wurtzite gallium nitride, complex of a cadmium dopant on a gallium site and an indium dopant on a gallium site, charge 0, spin 1/2, about Cs symmetry, nucleus: Ga with 4 N at 1.94 to 1.95 Å, 4.36 Å from the atom with the most spin, mean of 2 alike
functional: PBEsol on HSE06 geometries
remark: the isotropic part lacks core polarization
Fermi contact term for ⁶⁹Ga: -8.50 MHz
axial hyperfine coupling constant b of ⁶⁹Ga (with A∥ = a + 2b): 0.52 MHz

zinc-blende BP (F-43m), Au on B's site
functional: DD-RSH-CAM
remark: spin-orbit coupling matters here, and is left out; less sure for a partly filled d or f shell; a charge may not be stable
(+/2+) defect level above the top of the valence band: 0.09 eV
(+/2+) defect level below the bottom of the conduction band: 1.86 eV

hydroxylated β-Ga₂O₃(010) at a terminal OH coverage of 5.8 nm⁻² and a bridging OH coverage of 5.8 nm⁻², surface Ga atom (bonded to 4 O, and to O of the adsorbate; 1.9 Å below the adsorbate-free surface's top heavy atom) beside the adsorbed product of the step OH* + EtOH → OEt* + H2O, surface coverage 0.73 nm⁻²
functional: r2SCAN ΔSCF on r2SCAN+rVV10 geometries
remark: its lab check passed, but had no case like this; its calibration, in a metal, may not carry over; the product may have lower forms
Ga 2p3/2 BE (vs. E_vac of the adsorbate-free surface, one-point calibration to experiment): 1122.57 eV

reaction NiCp(NO)(g) + 5/2 N2H4(g) → Ni(s) + 5 HCN(g) + 5 H2(g) + NO(g)
functional: optB88-vdW//rev-vdW-DF2
remark: this method missed its lab check, putting depositions too far uphill
electronic energy of reaction: 5.75 eV
ΔG at 200 °C with each gas at 1 bar: -0.82 eV
ΔG at 300 °C with each gas at 1 bar: -1.89 eV
ΔG at 400 °C with each gas at 1 bar: -2.97 eV

WHCl₄⁻ formation by electron attachment to gas-phase WHCl₅ with loss of a neutral chlorine atom
functional: CCSD(T)//ωB97X-D3(BJ)
remark: not checked against measurements; a large triples correction
minimum energy thermochemically required for the reaction at 0 K: -0.98 eV

(1̄11)-oriented monoclinic HfO₂ with a hydroxylated surface holding 2.3 terminal OH, 2.3 bridged OH and 2.3 H₂O per square nanometre, intact adsorbed Hf(NMe2)4, surface coverage 0.76 nm⁻²
functional: r2SCAN on r2SCAN+rVV10 geometries
remark: at best metastable, as a reacted form is lower; a bond of the surface opens
vacuum level with the adsorbate relative to that of the adsorbate-free surface: -0.24 eV

Cl occupying the oxygen site in amorphous 3:2:1 In-Ga-Zn oxide, O site with d(O–Ga) = 1.89 Å, d(O–Zn) = 1.94 Å and d(O–In) = 2.18, 2.49 Å in the defect-free cell, ε_F at CBM, μ = ½E(Cl₂) and ½E(O₂)
functional: DD-PBE0
remark: a learned potential made the glass; not checked against measurements; one site in one model; includes a lasting rearrangement of the glass
defect formation energy, q = +1: 2.30 eV

gaseous PdMe2(PMe3), name: dimethyl(trimethylphosphine)palladium
functional: binary-encounter-Bethe (BEB) theory on G0W0 levels//ωB97X-D3(BJ)
remark: not checked against measurements
total EI cross section (8 eV): 0.0937 Å²
total EI cross section (10 eV): 1.18 Å²
total EI cross section (12 eV): 2.67 Å²
total EI cross section (15 eV): 6.03 Å²
total EI cross section (20 eV): 12.4 Å²
total EI cross section (30 eV): 21.1 Å²

zinc-blende SiGe, zinc dopant on a silicon site, an ordered alloy, charge -1, spin 1/2, about Cs symmetry, nucleus: Si with 4 Ge at 2.40 to 2.41 Å, 6.05 Å from the atom with the most spin, mean of 2 alike
functional: r2SCAN on HSE06 geometries
remark: probably depends on the cell's size; the isotropic part lacks core polarization
Fermi-contact hyperfine coupling a for silicon-29: -12.4 MHz
anisotropic ²⁹Si hyperfine constant b (A∥ = a + 2b): -3.94 MHz

cubic boron arsenide, titanium dopant on a boron site, charge state -1, 2 unpaired electrons, off-site Ti resembling a vacancy-interstitial pair, free-carrier scattering neglected, defect concentration 1 × 10²⁰ cm⁻³
functional: r2SCAN + T-matrix and Boltzmann transport
remark: this method missed its lab check on dopants that give free carriers; leaves out scattering by the defect's spin or reorientation
average defect scattering rate of 1.5 THz phonons from the force-constant difference alone: 1.0 ns⁻¹
average defect scattering rate of 2 THz phonons from the force-constant difference alone: 4.4 ns⁻¹
average defect scattering rate of 3 THz phonons from the force-constant difference alone: 110 ns⁻¹
average defect scattering rate of 4 THz phonons from the force-constant difference alone: 120 ns⁻¹
average defect scattering rate of 6 THz phonons from the force-constant difference alone: 150 ns⁻¹
average defect scattering rate of 8 THz phonons from the force-constant difference alone: 130 ns⁻¹

4-atom Zn nanocluster on ML h-BN, no reaction with the surface
functional: rev-vdW-DF2
remark: the same calculation in r2SCAN+rVV10 missed its lab check
energy difference between heaped or upright and flat-lying structures (former minus latter): -0.30 eV

fluorinated monoclinic HfO₂(1̄11) surface at a F coverage of 18.3 nm⁻², reaction Hf* + 4 F* + 3 HCOOH(g) → Hf vacancy + HfF(HCOO)3(g) + 3 HF(g) at a top Hf atom (originally bonded to 6 F; already out on the surface, 6.3 Å from its lattice site), surface: rebuilt, cell area: 1.31 nm²
functional: RPBE//r2SCAN+rVV10
remark: r2SCAN+rVV10 missed its lab check on which materials etch; the surface has many rebuilt forms, and lower ones may exist; the surface is metastable, as it has a lower form
overall reaction energy, normalized per atom removed: 2.09 eV

β-Si₃N₄(0001) with 6.0 NH₂/nm² and 6.0 NH/nm², band of the symmetric Si-N stretch of N bonded to Hf and two Si (one mode per cell) at the reacting site after the step N-HfCl(NH2)2* + NH3 → N-Hf(NH2)3* + HCl (earlier: HfCl4 binds at N-H and loses Cl as HCl, then NH3 replaces the grafted group's Cl with NH2, releasing HCl (twice)), in-plane cell area of 1.5 nm²
functional: GGA-PBEsol
remark: such values missed their lab check in r2SCAN+rVV10; the product may have lower forms; less sure, as it couples to atoms that were held
harmonic vibrational frequency: 815 cm^-1

reaction Ir(EtCp)(cod)* + O* → Ir(cyclo[CCH2CH2CHCHCH2CH2CH])(EtCp)* + OH* on Ir(100), cod: 1,5-cyclooctadiene
functional: harmonic transition-state theory on optB88-vdW//rev-vdW-DF2
remark: the same calculation in rev-vdW-DF2 missed its lab check on barriers; an adsorbate's ring lies on the surface, and has nearly left its metal
log10 of the reverse rate constant in s⁻¹ at 300 °C, per site at unit coverages: -30.5

titanium diboride (P6/mmm, #191), cadmium dopant on a titanium site
functional: r²SCAN
remark: not checked against measurements; may not be converged with the cell's size
defect formation energy of dissolved Cd, chemical potentials fixed by bulk Cd and bulk Ti: 6.90 eV

Mo-O bond-breaking step in wet etching of MoO₃ (modeled by the MoO₂(OH)-OMoO₂OH cluster) by liquid water, hydrolysis in pure water, 6 additional explicit water molecules
functional: PBE0-D3(BJ)/SMD//B3LYP-D4
remark: this method missed its lab check; the change with temperature is unreliable; the metal has fewer neighbors than in many solids, so may react far more easily than its film; the metal may hold too few waters; ωB97M-V's barriers on metals are below measured ones; forms with a further bridge, which can be much lower, were left out
base-10 logarithm of the per-bond Eyring rate (s⁻¹) in neat water at 80 °C: 4.0
base-10 logarithm of the per-bond Eyring rate (s⁻¹) in neat water at 160 °C: 5.0

α-cristobalite SiO2(101) with 4.9 single silanols per nm², after adding 4.9 HCl per nm², one impact of a neutral 50 eV Ar atom, incident along the normal, aimed at a point 0.1 Å from the highest Si atom, on a line that passes 1.42 Å from Cl 2.3 Å above the top and 0.07 Å from H 0.8 Å above the top, slab at 0 K, depths below the host's highest atom, negative above it
functional: r2SCAN molecular dynamics
remark: one trajectory, not a mean
E_kin of the projectile at 0.8 fs: 50.00 eV
E_kin of the projectile at 5 fs: 49.89 eV
E_kin of the projectile at 9.2 fs: 49.13 eV
E_kin of the projectile at 13.4 fs: 45.85 eV
E_kin of the projectile at 17.7 fs: 39.30 eV
E_kin of the projectile at 22.4 fs: 36.50 eV

gas-phase [Co(tmeda)Cl₂] + O ⟶ [Co(CH₃N(CH₂)CH₂CH₂N(CH₃)CH₃)Cl₂] + OH, tmeda: tetramethylethylenediamine
functional: ωB97X-D3(BJ)
r(O–H) for the bond formed in the second product: 0.98 Å
Mayer bond order of the new O-H bond in the second product: 0.99
Hirshfeld charge at the O center of the second product: -0.17 e

the aqueous cleavage of the Si-O bond of Si-OH at a corner of the cube Si8O12, whose other corners bear H (a cluster model of SiO2) by OH⁻, 3 further explicit waters, etchant at 1 mol/L, associative path
functional: ωB97M-V/SMD//B3LYP-D4
remark: this method missed its lab check
overall free-energy barrier ΔG‡ (25 °C, largest climb from the reactants or any earlier minimum): 65.3 kJ mol⁻¹
log10 k (Eyring, per bond, k in s⁻¹, 25 °C, 1 M etchant): 1.4
decimal logarithm of the second-order Eyring rate coefficient per bond in dm³ mol⁻¹ s⁻¹ at 25 °C and infinite dilution: 4.7

near-interface N_C in SiO₂/4H-SiC (polar faces), 3.9 Å into the 4H-SiC from interface 1, the Si face, (0001), of 4H-SiC against SiO2, at a site bonded to 4 Si, Fermi level at the VBM of 4H-SiC, against N2 molecules and graphite
functional: r²SCAN
remark: one site in one model; not checked against measurements
formation energy (q = +1): -2.16 eV
formation energy (q = -1): 3.30 eV

hydroxylated wurtzite ZnO(10-10), with 3.0 terminal OH, 3.0 bridging OH and 3.0 H2O per nm², reaction O-H* + ZnEt2 → O-ZnEt* + C2H6 (first ligand exchange), 1.34 nm² cell
functional: HSE06-D3(BJ)//r2SCAN+rVV10
remark: r2SCAN+rVV10 missed its lab check on barriers
activation barrier relative to the adsorbed state: 0.55 eV
energy of the transition state above the separated reactants: -0.22 eV
reverse barrier from the adsorbed products: 1.58 eV
overall energy barrier including desorption (largest rise from any state to a later one): 0.55 eV

bare, unpassivated (110) InP, Sn atom (in C6H18N3Sn; bonded to 3 N) of reacted Sn(NMe2)4 (split into C6H18N3Sn (on In) and C2H6N (on P)), surface coverage 0.68 nm⁻²
functional: r2SCAN+rVV10
remark: other products may be lower
distance from Sn to its nearest bonded N neighbour: 2.08 Å
maximum Sn–N bond length: 2.36 Å
height above the topmost non-hydrogen atom of the adsorbate-free surface: 3.1 Å

diamond(111) with one H on each top C atom, etch step (*C)3CH + H2O(g) → (*C)2CH(OH) + *CH (H2O breaking the C-C back bond), simulation cell of 0.88 nm²
functional: HSE06-D3(BJ)//r2SCAN+rVV10
remark: r2SCAN+rVV10 missed its lab check on barriers
activation barrier relative to the adsorbed reactants: 6.60 eV
ΔE_TS vs. isolated reactants: 6.49 eV
back-reaction barrier: 1.12 eV
effective activation energy E_a,eff (greatest rise from any state to any later state): 6.60 eV

Si vacancy plus 3 H atoms near the interface of Si₂N₂O on an Si(001) substrate, Si side of interface 1, d = 3.5 Å
functional: HISS
remark: one site in one model; a broken-symmetry spin state; an unsure charge correction; not checked against measurements
passivation reaction energy referenced to molecular H₂ (E_F at Si mid-gap, negative = exothermic): -4.29 eV

TiN(111), with a full layer of NH in the places of the next N, Cl atom (in Cl2Ti; bonded to Ti; accepting an H bond from N; one of 2 alike) of the adsorbed product of the step N-TiCl3* + H → N-TiCl2* + HCl (earlier: TiCl4 binds at N-H and loses Cl as HCl), coverage 1.08 per nm²
functional: r2SCAN ΔSCF on r2SCAN+rVV10 geometries
remark: not checked against measurements; an idealized termination; the product may have lower forms
BE(Cl 2p3/2) + Φ(adsorbate-free surface) − BE(Cl 2p3/2, Cl bonded to Ti in TiCl₄ gas): -5.22 eV
Cl 2p3/2 BE shift, initial-state part (adsorbate-free surface WF added, reference: Cl bonded to Ti in gas-phase TiCl₄): -3.51 eV
electronic relaxation part of the work-function-corrected chlorine 2p3/2 XPS shift vs. Cl attached to Ti in TiCl₄ vapour (Φ of the adsorbate-free surface added): -1.71 eV

hydroxylated rutile SnO2(110), with 4.7 terminal OH and 4.7 bridging OH per nm², ordered monolayer of the silanetriol C6H8O3Si (O-H* + R-Si(OH)3 → O-Si(OH)2R* + H2O, R = phenyl), 4.66 molecules/nm², 2 per cell
functional: BEEF-vdW on rev-vdW-DF2 geometries
remark: not checked against measurements; sensitive to the slab's thickness; the silanes aren't cross-linked; includes a rearrangement of the surface
ΔE_rxn per molecule (vs uncoated surface + gas, negative if favourable): 0.18 eV

niobium trialuminide (I4/mmm, #139), zinc dopant on a niobium site, rich limits from the elemental reference phases or the onset of spontaneous vacancy formation, neglecting secondary compound phases
functional: r²SCAN
remark: not checked against measurements
dissolution energy of Zn from bulk Zn (Nb-rich): 3.25 eV
dissolution energy of Zn from bulk Zn (Al-rich): 1.32 eV

stibnite antimony trisulfide (Pnma, #62), interstitial palladium atom
functional: HSE
remark: a lower state may be missing; less sure for a partly filled d or f shell; this method missed its lab check
(0/2+) defect level above the top of the valence band: 0.75 eV
(0/2+) defect level below the bottom of the conduction band: 1.09 eV
(2-/0) defect level above the top of the valence band: 1.21 eV
(2-/0) defect level below the bottom of the conduction band: 0.63 eV

(100) germanium with a 2×1 dimer reconstruction and every dimer atom singly H-terminated, etch step (*Ge)2(*GeH)Ge• + NF3(g) → (*Ge)2(*GeH)GeF + NF2(g) (the dangling bond taking F from NF3), simulation cell of 1.28 nm²
functional: r2SCAN+rVV10
length of the new germanium–fluorine bond in the reaction product: 1.77 Å

an adatom of F on free-standing monolayer WSe2 (2H) under 2% biaxial compression
functional: HSE
remark: such values missed their lab check
acceptor ionization energy (-/0): 0.67 eV
(-/0) defect level below the bottom of the conduction band: 1.48 eV
absolute (0/-1) transition level (vacuum level = 0): -4.74 eV

polar orthorhombic (Pca21) Hf0.5Zr0.5O2 with Sr on 6.25% of the cation sites and compensating vacancies on 3.12% of the O sites, (001) film at +2% biaxial strain, one quasi-random Hf15Zr15Sr2O62 cell, uniform polarization reversal with oxygen crossing the cation planes, through Pbcm
functional: r2SCAN+rVV10
average displacement of the anions with respect to the cations: 0.712 Å
effective charge per anion over the polarization reversal path: -2.06 e

amorphous In-Ga-O with In:Ga = 2:1, O atom (bonded to 3 In and 1 Ga; 2.97 Å from the defect) at an O vacancy (charge +2; the missing O was bonded to 2 In and 1 Ga; nearest metals In at 2.2 Å, In at 2.2 Å, Ga at 2.9 Å, In at 3.1 Å and Ga at 3.2 Å)
functional: r²SCAN
remark: such values missed their lab check; a learned potential made the glass
C_Q (e²qQ/h) of ¹⁷O: -1.20 MHz
quadrupolar asymmetry: 0.32